DFT results

DFT-PBE run on NiFe, film, in (110) orientation,, ≈9-Å-thick layer, film plane {100} in the underlying cubic frame, outermost Fe exchanged for Ru finished: largest on-site spin moment = 2.752 Bohr magnetons